the aqueous cleavage of the Si-O bond of SiF3-OSi(OH)3 (a cluster model of SiO2) by HF, 1 further explicit water, etchant at 1 mol/L, associative path
functional: B3LYP-D4/C-PCM
remark: this method missed its lab check; rough, as its top isn't a saddle
free-energy increase ΔG at 25 °C between the two states identified by ωB97M-V as setting the barrier: 55.5 kJ/mol

gaseous IrBr2, name: iridium dibromide
functional: binary-encounter-Bethe (BEB) theory on G0W0 levels//ωB97X-D3(BJ)
remark: not checked against measurements
total ionisation cross section σ_ion for 70 eV electrons: 14.5 Å²
total ionisation cross section σ_ion for 100 eV electrons: 13.7 Å²
total ionisation cross section σ_ion for 200 eV electrons: 10.6 Å²
total ionisation cross section σ_ion for 500 eV electrons: 6.07 Å²
total ionisation cross section σ_ion for 1000 eV electrons: 3.65 Å²

bare Ni(111), etch step HF(g) → F (on 3 Ni) + H (on 3 Ni) (HF breaking its H-F bond), 0.83 nm² cell
functional: transition-state theory on r²SCAN+rVV10
remark: not checked against measurements
common logarithm of the reaction frequency per free site in s⁻¹ at 25 °C, gas supplied at 1 Torr: 1.8
common logarithm of the reaction frequency per free site in s⁻¹ at 250 °C, gas supplied at 1 Torr: 2.5
common logarithm of the reaction frequency per free site in s⁻¹ at 600 °C, gas supplied at 1 Torr: 3.0
log10(k/s⁻¹) from the adsorbed state at 25 °C: 6.5
log10(k/s⁻¹) from the adsorbed state at 250 °C: 8.8
log10(k/s⁻¹) from the adsorbed state at 600 °C: 10.0

Mo2C in Pbcn, Mg migration by the vacancy mechanism, on Mo's site, paired with a vacancy of Mo, axes a < c < b
functional: r²SCAN
remark: not checked against measurements
vacancy–solute binding energy, positive for attraction: 0.22 eV

bare TiN(100) surface, surface N atom (bonded to 5 Ti, and to Si of the adsorbate; 0.1 Å above the adsorbate-free surface's top heavy atom) beside intact adsorbed SiH3Cl, 0.86 nm⁻² coverage
functional: r²SCAN+rVV10
remark: at best metastable, as a reacted form is lower
distance from N to its nearest bonded Ti neighbour: 2.17 Å
maximum N–Ti bond length: 2.20 Å
substrate–adsorbate bond distance d(N–Si): 1.97 Å

amorphous InGaZnO_x (In/Ga/Zn molar ratio 5/1/6), O atom (bonded to 3 In and 1 Ga; 3.06 Å from the defect) at an O vacancy with one H 2.1 Å away (charge -1; as H on metal; the missing O was bonded to 2 In and 2 Zn; the metals nearest to the vacant site are In at 1.4 Å, Zn at 2.2 Å, Zn at 2.6 Å, Zn at 2.7 Å and In at 2.7 Å)
functional: HSE06 on r²SCAN geometries
remark: such values missed their lab check; a learned potential made the glass; the structure isn't a minimum in HSE06; it may ionize in a larger cell; metals trap two of the electrons, and in HSE06 such forms are almost never as stable as charge +1
¹⁷O QCC (C_Q): 2.11 MHz

hydroxylated m-HfO₂(-111) surface (OH coverage: 2.3 nm⁻² terminal, 2.3 nm⁻² bridging), band of the bend of OH bonded to two Hf (mixed with the Hf-O stretch of OH bonded to Hf; the 5th highest in wavenumber of 7 such; one mode per cell) at the reacting site before the step O-H* + O-Hf(OH)3* → (O)2Hf(OH)2* + H2O (earlier: HfCl4 binds at O-H and loses Cl as HCl, then H2O replaces the grafted group's Cl with OH, releasing HCl (three times)), in-plane cell area of 1.3 nm²
functional: rev-vdW-DF2
remark: such values missed their lab check in r2SCAN+rVV10
wave number (harmonic): 678 cm^-1

indium monophosphide, H interstitial defect next to antisite P on the In sublattice, charge +1, C3v symmetry, local vibrational mode: the 2nd highest of 9 found about its light atoms, a bend or wag of H across its bond to P, 2-fold degenerate
functional: PBEsol at r²SCAN's lattice
remark: further local modes may be missing
harmonic frequency calculated in the 64-atom host supercell with one k-point: 682 cm^-1